Simulation summary

LAK on r2SCAN geometries predicts that a Zn atom (bonded to 5 O at 1.95 to 2.13 Å) in underdense amorphous InGaZnO4 of density 4.75 g/cm³ (quenched structure 1, no defects) (remark: such values missed their lab check; a learned potential made the glass) has a quadrupole coupling C_Q of ⁶⁷Zn of 19.1 MHz.